First-principles data

With LAK, we obtain for an ultrathin sheet of SnBiSbTe4 (space group P2/m, no. 10) (thickness 1 layer) (remark: doubtful: it includes the strain energy of another functional's geometry) a formation energy from the elements of -0.08 eV/atom. Calculations on Ti2WRh (space group P4/mmm, no. 123) with PET-OMat-S (machine-learned potential) yield a formation energy from the elements of -0.45 eV/atom. With PET-OMat-S (machine-learned potential), we obtain for V5Mn6Ge (space group Cmmm) a formation energy from the elements of -0.31 eV/atom. Calculations on CsKScInO4 (space group P-1, no. 2) with r²SCAN yield a formation energy from the elements of -2.31 eV/atom. With HSE, we obtain for Pb4CdS5 (space group Immm) a formation energy from the elements of -0.55 eV/atom. Calculations on Fr2Pd3Te4 (space group Fmmm, no. 69) with GGA-PBEsol yield a formation energy from the elements of -0.62 eV/atom. Calculations on Pb4Cd3SeTe6 (space group C2/m, no. 12) with HSE (remark: doubtful: it includes the strain energy of another functional's geometry) yield a formation energy from the elements of -0.44 eV/atom. With vdW-DF-C09, we obtain for AgCu (space group P4/nmm, no. 129) (remark: doubtful: it includes the strain energy of another functional's geometry) a formation energy from the elements of 0.05 eV/atom.